reaction 9 AlH3(N(CH3)3)(g) + 2 Co(CO)3(NO)(g) → Co2Al9(s) + 9 N(CH3)3(g) + 6 CO(g) + 23/2 H2(g) + N2(g) + 2 H2O(g) | r2SCAN+rVV10//rev-vdW-DF2 (remark: this method missed its lab check, putting depositions too far uphill) | electronic reaction energy: -2.52 eV | reaction free energy with each gas at 1 bar (200 °C): -13.96 eV | reaction free energy with each gas at 1 bar (300 °C): -16.21 eV | reaction free energy with each gas at 1 bar (400 °C): -18.48 eV
an isolated pair of neutral P and Ge atoms, lowest electronic state found, head-on collision, by centre-of-mass energy | scalar-relativistic r2SCAN (remark: not checked against measurements) | distance of closest approach (at 1 eV): 1.609 Å | distance of closest approach (at 3 eV): 1.545 Å | distance of closest approach (at 10 eV): 1.405 Å | distance of closest approach (at 30 eV): 1.202 Å | distance of closest approach (at 100 eV): 0.927 Å | distance of closest approach (at 300 eV): 0.702 Å
the gas-phase reaction BCl2(NHiPr) → BCl2 + NHiPr | ωB97M-V//PBE0-D3(BJ) (remark: not checked against measurements) | bond dissociation enthalpy at 298 K: 557.6 kJ/mol | Gibbs energy of reaction at 298 K and 1 bar: 499 kJ/mol | Gibbs energy of reaction at 500 K and 1 bar: 458 kJ/mol | Gibbs energy of reaction at 700 K and 1 bar: 417 kJ/mol
reaction Ir(acac)(CO)2* → Ir(CH3C(O)CC(CH3)O)(CO)2* + H* on Ir(111) precovered with 2.5 acac per nm², 1.61 nm² cell, acac: acetylacetonate | optB88-vdW//rev-vdW-DF2 (remark: the same calculation in rev-vdW-DF2 missed its lab check on clean surfaces' barriers) | activation barrier from the adsorbed reactant: 1.09 eV | energy of the transition state relative to the gas-phase reactant: -0.59 eV | energy of the transition state less that on the clean surface, both relative to the gas: 1.18 eV
gas-phase reaction BCl2(NHtBu) → BCl2 + NHtBu | a collision-limit estimate on ωB97M-V//PBE0-D3(BJ) (remark: not checked against measurements) | log10 of an upper bound on the high-pressure rate constant in s⁻¹ (200 °C): -40.4 | log10 of an upper bound on the high-pressure rate constant in s⁻¹ (300 °C): -29.8 | log10 of an upper bound on the high-pressure rate constant in s⁻¹ (400 °C): -22.4
IGZO (space group R3m), beryllium at the gallium position, ordered structure, -1 charge state | DFT (PBEsol) (remark: its small supercell probably lowers the symmetry) | distance from Be to O (the nearest O): 1.62 Å | stretching force constant between Be and O (the nearest O): 6.6 eV/Å² | distance from Be to O (the 2nd nearest O): 1.74 Å | stretching force constant between Be and O (the 2nd nearest O): 0.9 eV/Å² | distance from Be to O (the 3rd to 4th nearest O): 1.75 Å | stretching force constant between Be and O (the 3rd to 4th nearest O): 0.6 eV/Å²
clean Ru(0001), surface Ru atom (bonded to 9 Ru, and to O and C of the adsorbate; level with the adsorbate-free surface's top heavy atom) beside reacted tricarbonyl(2,3-dimethylbutadiene)ruthenium (split into C8H10O2Ru (on Ru) and CO (on Ru)), surface coverage 0.99 nm⁻² | RPBE ΔSCF on r2SCAN+rVV10 geometries (remark: its lab check passed, but had no case like this; other products may be lower) | core-level Ru 3d5/2 binding energy (from the Fermi level, calibrated to one measured line): 279.87 eV | core-level Ru 3d5/2 binding-energy shift (relative to the substrate's own line): -0.13 eV
α-PbO2 phase of TiO2 with 5 germanium in place of titanium per 8 formula units, one SQS supercell, lattice and ions fully relaxed | DFT-LDA (remark: the same calculation in r2SCAN+rVV10 missed its lab check; these methods wrongly put other TiO2 phases below rutile; the α-PbO2-type cell's phonons weren't tested) | energy relative to the rutile phase: 4.9 meV per formula unit
W(110), with half a layer of O in threefold hollows (2×1), band of the antisymmetric W-O stretch of O bonded to three W (the lower in wavenumber of 2 such; 8 modes per cell), cell area 1.1 nm² | DFT (PBEsol) | mean length of the stretching bonds: 2.051 Å
zinc-blende SiGe, chromium at the silicon position, ordered alloy, lowest-energy configuration for each charge state | r2SCAN meta-GGA (remark: not checked against measurements) | isotropic principal value of the elastic dipole (positive if it expands the crystal) (charge 0): 2.1 eV
substitutional Ta at a top-layer Al site of the Al/Ni-terminated NiAl(110) surface | rev-vdW-DF2 | height of Ta above the clean surface's top atoms: 0.03 Å | displacement of Ta from the lattice site: 0.03 Å | distance from Ta to the nearest Ni: 2.52 Å | distance from Ta to the nearest Al: 2.90 Å | Bader charge of Ta: 0.89 e | largest displacement of a host atom: 0.08 Å
methylated amorphous SiO2 (a model of SiOCH), with 2.8 Si-CH3 and 1.4 OH per nm², reaction O-H* + AlCl3 → O-AlCl2* + HCl at a full inhibitor layer of (dimethylamino)trimethylsilane (bound by SiMe3(NMe2) + H* → SiC3H9* + C2H7N; 0.7 per nm²), 1.45 nm² cell | r2SCAN+rVV10 (remark: not checked against measurements; one patch of a glass that a learned potential made; the slab may have a lower form) | reaction energy (from the separated reactants to the separated products): 0.56 eV
gas-phase dissociative electron attachment e⁻ + Nb(NtBu)Cl2 → Nb(NtBu)Cl + Cl⁻ | PBE0-D3(BJ)//ωB97X-D3(BJ) (remark: not checked against measurements) | thermochemical threshold energy at 0 K: 1.38 eV
gaseous Fe(CO)4, name: tetracarbonyliron | PBE0-D3(BJ)//ωB97X-D3(BJ) (remark: a ground state's spin is unsure) | adiabatic ionization energy: 7.29 eV
gas-phase dissociative ionization e⁻ + Co(CO)2(NO)(NCMe) → Co(CO)(NO)(NCMe) + CO⁺ + 2 e⁻, NCMe: acetonitrile | B2GP-PLYP-D3(BJ)//ωB97X-D3(BJ) (remark: not checked against measurements) | thermochemical threshold energy at 0 K: 15.34 eV
near-interfacial H_i defect in the Al2O3-on-4H-SiC(0001) structure, 2.5 Å into the 4H-SiC from interface 1, the Si face, (0001), of 4H-SiC against Al2O3, bonded to 1 C + 1 Si at charge +1, bonded to 3 Si at charge -1 | HISS (remark: one site in one model; a metastable level in HSE06; its depth differs with its charge; the same calculation in HSE06 missed its lab check) | transition level above valence band of 4H-SiC (+1/0): 3.22 eV